Simulation summary

## amorphous In-Ga-O with In:Ga = 1:2, O atom (bonded to 4 In; 3.28 Å from the defect) at an O vacancy (charge 0; the missing O was bonded to 2 In and 2 Ga; nearest metals Ga at 1.5 Å, In at 1.8 Å, In at 2.2 Å, Ga at 2.5 Å and Ga at 3.7 Å)
r²SCAN results
remark: such values missed their lab check; a learned potential made the glass
¹⁷O quadrupolar coupling constant C_Q: -3.08 MHz
EFG asymmetry parameter η: 0.45